Computed values

1. KIrTe3 (P21/m): r²SCAN+rVV10 calculated electronic band gap 0.0 eV
2. Ti4V2Ga2Ge4C3 (Cmc2_1): r2SCAN atomic volume 14 A^3/atom
3. IrSn2(331) slab (Fm-3m): r2SCAN WF 4.5 eV
4. Ba3(O2)4 (Pmmm): r2SCAN bulk modulus B 39 GPa
5. PbSiC2 (P3m1): PBEsol atomic volume 14 A^3/atom
6. BaLaAlTiO6 (P42/mmc), interstitial Na: the study of a defect (r²SCAN, against HSE06's band edges, with one trapped carrier's self-interaction removed) ΔEf of the defect at midgap under optimal growth conditions for its formation 3.12 eV, Na_i formation energy (EF at midgap, elemental Na reference) 2.92 eV
7. Mg10Sb2Te7(130) slab (Imm2): r²SCAN+rVV10 (remark: perhaps lowered by a distortion) surface energy σ 0.5 J/m2
8. AlSb3(10-10) slab (P6_3mc): r²SCAN+rVV10 surface energy σ 0.2 J/m2
9. NiIrSi2 (Pmn2_1): r2SCAN modulus of rigidity 113 GPa, Young's modulus (Y) 287 GPa
10. HgCdS2 (I-42d): r²SCAN+rVV10 atomic volume 25 A^3/atom
11. B2 MgTl (Pm-3m), (110) surface: r2SCAN WF 3.8 eV
12. SiSbH (P-3m1): r²SCAN+D4 modulus of rigidity 18 GPa, Young's modulus (Y) 42 GPa